formula, case, functional, remark, "ΔE_FS of a substitutional solute, bulk Al3Sc site to Al3Sc fracture surface (negative if bound) [eV]"
S_Al substitutional defect at the Al3Sc(111)/Ti(0001) coincidence-lattice interface, "area per solute 0.87 nm², surface cell ratio 1:4, relative rotation 0°, residual Ti strain -1.6% / -1.6%", r2SCAN, "not checked against measurements; an idealized interface, with no sites tried inside the Ti; the conductor would break within itself first", -1.89